crystal, symmetry, case, theory, result
Lu2ZrN3, P-3m1, on the lattice of Y2ZrN3, r²SCAN+SOC, density of states within about 0.2 eV of the Fermi energy 0.176 states/eV per atom
MnPd2Pt, P4/mmm, -, MS-B86bl, density of states within about 0.2 eV of the Fermi energy 0.878 states/eV per atom; mean Fermi speed 3.802 10⁵ m/s; spin polarization ratio near the Fermi energy -2.93 %; largest atomic spin magnetic moment 4.015 Bohr magnetons
Au5Sn, C2/m, -, DFT-PBEsol, density of states within about 0.2 eV of the Fermi energy 0.270 states/eV per atom
Nb8Ag, I4/mmm, "ε_biax = +1% in the (001) plane, all other strains zero", DFT-HSE06, density of states within about 0.2 eV of the Fermi energy 0.779 states/eV per atom; strain energy 4.133 meV per atom; average in-plane stress (tensile positive) 3.589 GPa
FeTaCSe2, P3m1, -, rVV10, density of states within about 0.2 eV of the Fermi energy 0.438 states/eV per atom; G_VRH 33.90 GPa; Hill-averaged Young's modulus 86.31 GPa; c11 192.0 GPa; c12 43.43 GPa; c13 30.03 GPa
Sb3GaN2As2, Amm2, -, DFT-PBEsol, density of states within about 0.2 eV of the Fermi energy 0.230 states/eV per atom
LaNi2Ge2, I4/mmm, -, DFT-PBEsol, "density of states within about 0.2 eV of the Fermi energy 0.821 states/eV per atom; isotropically averaged Drude plasma energy 4.516 eV; bare in-plane plasma frequency ω_p,ab 4.121 eV; Drude ħω_p (c-axis component) 5.218 eV; bulk resistivity × MFP, directional mean 11.54 10⁻¹⁶ Ω m²; product of resistivity and electron mean free path in the ab plane 12.79 10⁻¹⁶ Ω m²"
ZrPdNiGa, F-43m, -, DFT-PBEsol, density of states within about 0.2 eV of the Fermi energy 0.729 states/eV per atom; mean Fermi speed 3.535 10⁵ m/s